Computed values

Compound, Case, Method, Remark, Result
Hf at the Cu(111)/TaN(0001) coincidence interface with N-terminated WC-type TaN, "interfacial solute density of one atom per 0.66 nm², 4:3 surface cells in coincidence at 30°, TaN side strained by -0.6% and -0.6%", r²SCAN, "this method missed its lab check; an idealized interface, with no sites tried inside the TaN; may depend strongly on the coverage; the two sides sheared, so it depends on the coverage; the fracture surfaces are metastable", "Rice-Wang change in work of separation per solute atom, solute on the Cu fracture surface (negative if embrittling) 2.96 eV; change in work of separation per unit area (solute on the Cu fracture surface) 0.71 J/m^2"
Br solute atom at a CSL interface of Cu(111) and Ru(0001), "1 solute per 0.72 nm², 13:12 surface unit cell match, twist angle 16.1°, Ru strain -2.7% and -2.7%", RPBE, "the same calculation in r2SCAN missed its lab check; an idealized interface, with no sites tried inside the Ru; the conductor would break within itself first", "Rice-Wang change in work of separation per solute atom, solute on the Cu fracture surface (negative if embrittling) -3.30 eV"
Al replacing Si at the Σ3 (111)[1-10] symmetrical tilt grain boundary in C1 NiSi2, one segregated atom for every 0.88 nm² of boundary, RPBE, not checked against measurements, "solute-induced change in the work of separation per solute atom in the Rice-Wang model, lowest-energy site on either fracture surface (negative = embrittling) -0.43 eV"
C11b MoSi2 (114)[1-10] symmetric tilt grain boundary containing interstitial H, one segregated atom for every 0.81 nm² of boundary, RPBE, not checked against measurements; the fracture surfaces are metastable, "solute-induced change in the work of separation per solute atom in the Rice-Wang model, lowest-energy site on either fracture surface (negative = embrittling) -0.83 eV"
Nb at the Rh(111)/TaN(0001) coincidence interface with Ta-terminated WC-type TaN, "interfacial solute density of one atom per 1.00 nm², 16:13 surface cells in coincidence at 13.9°, TaN side strained by 1.5% and 1.5%", RPBE, "the same calculation in r2SCAN missed its lab check; an idealized interface, with no sites tried inside the TaN; the conductor would break within itself first", "effect of solute on work of separation, per solute atom, Rice-Wang (positive = cohesion-enhancing, negative = embrittling), TaN-side fracture surface carrying the solute 2.34 eV"
P segregant at the O-terminated Rh(111)/SiO2(0001) coincidence interface (SiO2 as α-quartz), "interfacial solute density of one atom per 0.81 nm², 13:4 surface cells in coincidence at 13.9°, SiO2 side strained by -1.5% and -1.5%", RPBE, "the same calculation in r2SCAN missed its lab check; an idealized interface, with no sites tried inside the SiO2; a lower, rearranged form isn't counted; may depend strongly on the coverage; the fracture surfaces are metastable; the bare oxygen-rich face may have a lower form", "Rice-Wang change in work of separation per solute atom, solute on the Rh fracture surface (negative if embrittling) -0.65 eV"
Sn at the [1-10] Σ11 (113) symmetric tilt grain boundary in bcc Mo, one segregated atom for every 0.99 nm² of boundary, RPBE, only its sign in r2SCAN was checked against measurements, "solute-induced change in the work of separation per solute atom in the Rice-Wang model, solute staying where cleavage leaves it (negative = embrittling) -1.09 eV"
S substituting for Si at the coincidence interface of B20 CoSi(001) with bcc Ta(110), "one solute atom per 1.15 nm², matched at 6:15 surface cells, rotated by 1°, Ta strained by 2.7% and -3.2%", r²SCAN, "this method missed its lab check; an idealized interface, with no sites tried inside the Ta; r2SCAN probably overstates its magnetism; the host has moments that may be an artifact; the interface was relaxed in a higher electronic state; the conductor would break within itself first", "Rice-Wang change in work of separation per solute atom, solute on the Ta fracture surface (negative if embrittling) -2.03 eV; change in work of separation per unit area (solute on the Ta fracture surface) -0.28 J/m^2"